DFT results

In substituting for Pd in FePd2Ni7 in P2/m (1 in 6) was studied in DFT-HSE06 (remark: doubtful: the cells may be in different spin or electronic states, so their differences needn't come from the stated change), where its net spin magnetisation per cell equals 29.78 μ_B.
Within DFT-PBEsol, neutral Cr on the Na site in tetragonal Na2CrO4 (sodium chromate(VI)) in I-42m (28-atom simulation cell) is found to have a net spin magnetisation per cell of 5 μ_B and a maximum local spin moment of 2.472 μ_B.
A neutral La monovacancy in monoclinic KLaSiSe4 in P2_1 (28-atom simulation cell) was studied in DFT-r2SCAN, where its net spin magnetisation per cell equals 1 μ_B and its maximum local spin moment equals 0.154 μ_B.
Within BEEF-vdW, a neutral Ba monovacancy (site 1 of 2) in trigonal Ba3NiSb2O9 in P-3m1 (30-atom simulation cell) is found to have a net spin magnetisation per cell of 3.957 μ_B and a maximum local spin moment of 1.462 μ_B.